DFT results

Calculations on GeTa₂O₇ (P2/c) with r²SCAN+rVV10 yield a density of 7.36 g/cm³, an energy above competing phases of 57 meV/atom and a cohesive energy of 6.77 eV/atom.